DFT results

rev-vdW-DF2 gives Al(C2H5)3Cl* dissociation to Al(C2H5)3* + Cl* on the Al3Sc(111) surface exposing both Al and Sc (remark: this method puts whole depositions too far uphill) a reaction energy (each species adsorbed separately) of -0.47 eV.